Calculated properties

Crystal; System; Functional; Remark; Electric quadrupole coupling constant C_Q of the O-17 nucleus [MHz]
InGaZnO4 with an amorphous structure; O atom (bonded to 1 In and 2 Ga at 1.84 to 2.24 Å), defect-free, quenched sample 3; LAK on r2SCAN geometries; "such values missed their lab check; a learned potential made the glass"; 3.79